| Compound | System | Method | Remark | Result |
|---|---|---|---|---|
| Pca2_1 ZrO2 (011) slab in vacuum (8 cation layers) | polar c axis, 1 O replaced by 2 F apiece on each surface per 38 Å² cell, faces labeled by the as-cut polarization | one-shot HSE06 on r2SCAN+rVV10 orbitals and geometries | not checked against measurements; the film left that phase as it relaxed, and what it became depends on the search | area-normalized excess energy ΔE/2A (average of both faces, relative to the crystal and free HF and H2O at 0 K) 0.309 J/m2; energy with respect to the bulk monoclinic (P21/c) phase and isolated HF and H2O molecules at 0 K 153.7 meV per cation |
| a free-standing (111) film of 3 cation layers cut from polar orthorhombic (Pca21) Hf0.5Zr0.5O2 | polar axis c, Hf and Zr in alternate planes, with 4 × (O replaced by 2 F) on each face per 45 Å² cell | HSE06 on r2SCAN+rVV10 geometries | not checked against measurements; includes the effect of the field from its faces' net charge; it may have no barrier to the lower form; only metastable | area-normalized excess energy ΔE/2A (average of both faces, relative to the crystal and free HF and H2O at 0 K) -0.737 J/m2; energy with respect to the bulk monoclinic (P21/c) phase and isolated HF and H2O molecules at 0 K -281.6 meV per cation; substitution energy per O replaced with 2 F, relative to the clean slab, with HF as reactant and H2O as by-product (negative if exothermic) -1.396 eV |
| Pca2_1 HfO2 (001) slab in vacuum (6 cation layers) | polar axis [001], 1 HF added to each side of the 26 Å² surface cell, positive and negative refer to the as-cut polarization | r2SCAN+rVV10 | not checked against measurements; the film left that phase as it relaxed, and what it became depends on the search | slab energy in excess of the bulk crystal and free HF at 0 K, divided by the total area of both surfaces 0.480 J/m2; ΔE vs. bulk m-phase (P21/c) and free HF at 0 K 175.7 meV per cation |
| a free-standing (0001) film of 2 cation layers cut from wurtzite (P63mc) AlN | bare, faces named by its polarization as cut | r2SCAN+rVV10 | not checked against measurements; the film left that phase as it relaxed, and what it became depends on the search | surface excess energy per unit area relative to the parent crystal, averaged over both sides 1.604 J/m2; E_rel (ref. bulk WZ, P63mc) 834.3 meV per cation; E_vac at the face with positive polarisation charge referenced to E_vac at the face with negative polarisation charge 0.00 eV |
| free-standing brookite TiO2(001) slab with 2 cation layers | bare slab, Miller indices for a 9.2 × 5.4 × 5.1 Å cell | r2SCAN+rVV10 | not checked against measurements; the film left that phase as it relaxed, and what it became depends on the search | surface excess energy per unit area relative to the parent crystal, averaged over both sides 0.954 J/m2; magnitude of the vacuum-level offset between the two faces 0.00 eV |